{"formula": "layered hexagonal (held flat) GaN with compensating vacancies on 4.17% of the cation sites and compensating vacancies on 4.17% of the N sites", "case": "unstrained Ga46N46 supercell", "xc": "r²SCAN", "a lattice parameter [Å]": 3.311, "c [Å]": 4.728}